DFT results

r²SCAN gives tetragonal Li2PbS4Si [I-42m] a volume of 20 Å³ per atom.

Boltzmann equation in r²SCAN+U predicts that TlCrP2O7 [P21/c] has a share of the lattice thermal conductivity that is tunnelling between modes at 300 K by the Boltzmann equation in r2SCAN+U of 31.14 % and a mean width of the phonons, as a share of their frequency, at 300 K by the Boltzmann equation in r2SCAN+U of 2.75 %.

r²SCAN gives cubic OTi4Zn2 [Fd-3m] a volume of 14 Å³ per atom.

r²SCAN predicts that antiperovskite Co3InN(2 1 1) has a surface energy of 1.6 J/m².

r²SCAN+U gives monoclinic AgMnO8P2 [P21/c] (temperature: 300) a share of the heat-carrying phonons' scattering that is by four-phonon collisions at 300 K by the Boltzmann equation in r2SCAN+U of 10.0 % and a free path beyond which half of the heat is carried at 300 K by the Boltzmann equation in r2SCAN+U of 24.7 nm.

r²SCAN+rVV10 predicts that Fe6Ga [R-3m] has a bulk modulus of 179 GPa.

r²SCAN gives tetragonal CdMg14O16Zn(1 0 0) [P4/mmm] a surface energy of 0.9 J/m².

r²SCAN predicts that tetragonal GeLaPt(1 0 5) [I41md] has a surface energy of 1.2 J/m².

r²SCAN predicts that the (001) surface of Ta7Mo5 [P4/mmm] has a surface energy of 3.0 J/m².

r²SCAN gives the (001) surface of Ca2BiScO6 [P21/c] a surface energy of 1.2 J/m².

r²SCAN+rVV10 predicts that cubic Pb7SnTe8(1 0 0) [Fm-3m] has a surface energy of 0.3 J/m².

r²SCAN, quasi-harmonic to first order gives Nb3AsTe3 [P63/m] a mean linear thermal expansion at 300 K by r2SCAN of 10.3 10⁻⁶/K, a mean linear thermal expansion from 300 to 1000 K by r2SCAN of 10.9 10⁻⁶/K, a mean Grüneisen parameter at 300 K by r2SCAN of 1.30 and a thermal pressure coefficient at 300 K by r2SCAN of 2.11 MPa/K.